DFT results

[DFT (r2SCAN)] MgCu2VTe4 (I-42m): volume per atom = 28.3 Å³ per atom